DFT results

Compound & Symmetry & Method & Result \\
\hline
cobalt(IV) oxide & #60 & r2SCAN+U & number of 3d electrons per cobalt atom in filled states 7.1; cobalt 3d band centre (filled states only, Fermi level at zero) -3.20 eV; number of 2p electrons per oxygen atom in filled states 4.8; oxygen 2p band centre (filled states only, Fermi level at zero) -4.13 eV \\
CuRhBa & #187 & r2SCAN & L* 73; CIELAB a* 1; CIE b* 0.00; chroma C* 1 \\
CuHoP$_2$ & #129 & r2SCAN & Bader partial charge averaged over Ho sites 1.70 e; Bader partial charge averaged over Cu sites 0.19 e; Bader partial charge averaged over P sites -0.94 e \\
RbZn3(CO3)4 & R32 & r2SCAN & density of electronic states at ε$_F$ 0.29 per eV per atom \\
ordered Mg$_{0.5}$Cd$_{0.5}$S & #12 & r2SCAN & VB1–VB2 splitting 0.01 eV \\
Ga4CO4 & Cmc21 & r2SCAN & bulk modulus divided by modulus of rigidity 2.08; v$_l$ 6.48 km/s; S-wave velocity V$_S$ 3.51 km/s; v$_m$ 3.91 km/s; Θ$_D$ 489 K; κ$_L$,min 1.3 W/mK \\
GaAu$_6$Ba & #166 & r2SCAN & ⟨ε$_2$^inter⟩ (800–2500 nm) 37 \\
CsPaP$_2$O$_8$ & #147 & r2SCAN shifted to the HSE06 gap & ordinary-ray index of refraction at a wavelength of 589 nm 1.65; refractive index n in the crystallographic c direction at λ = 589 nm 1.67 \\
Bi$_2$RhMg & #164 & r2SCAN & real relative permittivity (n² − k²) at 633 nm -8.7; ε$_2$ at 633 nm 24 \\
Y5Bi4Te & Immm & r2SCAN+rVV10 & interband ε$_2$ at 0.5 eV 1.6; interband ε$_2$ at 0.75 eV 1.2; interband ε$_2$ at 1 eV 3.1; interband ε$_2$ at 1.25 eV 6.6; interband ε$_2$ at 1.5 eV 7.7; interband ε$_2$ at 2 eV 11 \\
Al$_4$NiFeY$_2$ & #38 & r2SCAN & nearest-neighbour Ni–Al distance 2.46 angstrom; nearest-neighbour Fe–Al distance 2.51 angstrom; nearest-neighbour Y–Fe distance 2.86 angstrom; nearest-neighbour Y–Ni distance 2.86 angstrom \\
AuNi$_4$Zr & #216 & r2SCAN & wavelength of the reflectance dip 440 nm; reflectance at the dip 45 % \\
VTi$_5$N$_3$ & #65 & r2SCAN & average Bader volume of Ti 11.9 Å^3; average Bader volume of V 13.7 Å^3; average Bader volume of N 11.5 Å^3 \\
Th$_2$N$_2$Te & #139 & r2SCAN & average Bader volume of Th 20.9 Å^3; average Bader volume of N 14.1 Å^3; average Bader volume of Te 41.1 Å^3 \\
Tl2BiSbSe4 & Imma & r2SCAN+rVV10 & L* 81; CIELAB a* -2; CIE b* -5; chroma C* 6 \\
Ga$_3$Au$_4$Ag$_2$ & #64 & r2SCAN & optical reflectivity R at 450 nm 65 %; optical reflectivity R at 550 nm 72 %; optical reflectivity R at 633 nm 75 %; optical reflectivity R at 650 nm 75 % \\
Zn$_9$Mn$_3$P$_8$O$_{32}$ & #2 & r2SCAN+U & Bader partial charge averaged over Zn sites 1.42 e; Bader partial charge averaged over Mn sites 1.62 e; Bader partial charge averaged over P sites 3.88 e; Bader partial charge averaged over O sites -1.52 e \\
PtPd$_4$Ba$_8$ & #166 & r2SCAN & E$_f$ -0.53 eV/atom \\
TiNaKBr$_6$ & #149 & r2SCAN+rVV10 & V$_{zz}$(K) -0.20 ×10²¹ V/m²; (V$_{xx}$ − V$_{yy}$)/V$_{zz}$ at the K site 0.00; size of the K NMR quadrupolar coupling C$_Q$ 0.293 MHz; K NQR frequency ν$_{NQR}$ (highest line) 0.147 MHz; V$_{zz}$(Na) 0.24 ×10²¹ V/m²; (V$_{xx}$ − V$_{yy}$)/V$_{zz}$ at the Na site 0.00 \\
Co$_{15}$Mn$_2$Sc$_2$ & #166 & r2SCAN & total magnetic moment per atom 1.65 μ_B/atom \\
Mo$_2$VO$_6$ & #136 & r2SCAN+U & V$_{zz}$(V) 3.91 ×10²¹ V/m²; (V$_{xx}$ − V$_{yy}$)/V$_{zz}$ at the V site 0.25; size of the V NMR quadrupolar coupling C$_Q$ 4.92 MHz; V NQR frequency ν$_{NQR}$ (highest line) 1.05 MHz; V$_{zz}$(Mo) 11.2 ×10²¹ V/m²; (V$_{xx}$ − V$_{yy}$)/V$_{zz}$ at the Mo site 0.84 \\
EuCoN3 & C2/m & HSE06 & theoretical minimum direct band gap 1.44 eV \\
PdAgO$_2$ & #53 & r2SCAN shifted to the HSE06 gap & refractive index n (λ → ∞) 3.80; high-frequency dielectric constant 14.5; optical constant n at 589 nm 1.41; Δn(λ → ∞) 0.279; birefringence Δn at 589 nm 1.542; threshold energy for direct absorption of 1 per micrometer 1.52 eV \\
CrAgCs$_2$Cl$_6$ & #164 & r2SCAN+U+rVV10 & in-plane (ab) hole effective mass 12 mₑ; effective hole mass along the crystallographic c axis 20 mₑ \\